Calculated properties

r2SCAN meta-GGA predicts that the (100) surface of Mg6GeO8 (Fm-3m) has an adsorption energy of whole NH3 in the try's functional of -1.60 eV.